When CrNb2O6 (space group C2/m) is calculated with r²SCAN+U, the conduction-band effective mass is 2.80 m_e.
When Ba4GeP4 (space group P42/nmc) is calculated with r²SCAN+rVV10, the conduction-band effective mass is 0.61 m_e.